Calculated properties

vacant O site near the interface of (001)-oriented monoclinic HfO2 on amorphous SiO2, 3.4 Å into monoclinic HfO2 from interface 1, site bonded to 3 Hf / r²SCAN (remark: one site in one model; a metastable level in HSE06; the defect moves or rebonds away from this site; a nearby site is lower; a lower state of another sort isn't counted; the same calculation in HSE06 missed its lab check) / Et − EV (+2/+1, m-HfO2): 3.99 eV